First-principles data

Si-I, substitutional vanadium atom; HSE06 hybrid DFT; distance between V and its nearest neighbor Si in the 0 charge state 2.47 Å; off-centre displacement of the V atom at charge 0 0.31 Å
TiSi2 (Cmcm), free-standing 0.55 nm diameter [001] nanowire, 6 atoms per repeat, as Ti2Si4; r2SCAN meta-GGA (remark: this method missed its lab check on elements' work functions; magnetic here, unlike the bulk, perhaps spuriously); work function Φ 4.62 eV